DFT results

Within r2SCAN+U+rVV10, fully quasi-harmonic, FeO₃H₃ (No. 9) is found to have an average linear thermal expansion coefficient at 300 K from r2SCAN+U in the full quasi-harmonic approximation of 20.0 ×10⁻⁶ K⁻¹.